Formula & Symmetry & Method & Mean density of states in a window of roughly ±0.2 eV centred on E$_F$ [states/eV per atom] & Average electron speed at the Fermi level [10⁵ m/s] \\
\hline
IrB$_3$ & P$\bar{6}$m2 & r²SCAN+SOC & 0.389 & 5.707 \\